## tetragonal intermetallic MnNi2Zn (100) in No. 139, 7.5 Å thick film
HSE12s results
maximum spin magnetic moment on a single atom: 4.381 Bohr magnetons

## orthorhombic KSrBr3 (potassium strontium bromide) in No. 63, bromine-site selenium (Se_Br) (next to 2 K and 2 Sr), 1 of 18 replaced
revTPSS results
theoretical maximum gap around the Fermi energy: 3.190 eV
theoretical electronic gap between occupied and empty levels: 0.706 eV

## ScHfZr2 in Pnma, (001) surface, 19.2 Å film
r²SCAN results
γ_surf: 1.83 J/m^2

## hexagonal intermetallic LuPdAl in No. 189
HSE results
theoretical electronic band gap: 0.00 eV